Within HSEsol, TiTa3Si2 (Fmm2) (+1% biaxial strain in the (001) plane) is found to have a calculated VBM–CBM gap of 0.0 eV.